Calculated properties

InZn2 [I4/mmm]
functional: rMS-RPBEl
remark: doubtful
mean Fermi velocity: 15.12 10⁵ m/s